Simulation summary

[G0W0 from r²SCAN, with spin-orbit coupling where it matters, averaged at 300 K, over all directions] Ga2Si3O9 (P-1), start: r²SCAN, carriers: electrons: ⟨me*⟩ (G₀W₀) = 0.39 m₀
[G0W0 from r²SCAN, with spin-orbit coupling where it matters, averaged at 300 K, over all directions] GaPO4 (gallium phosphate) (P21/c), start: r²SCAN, carriers: electrons: ⟨me*⟩ (G₀W₀) = 0.53 m₀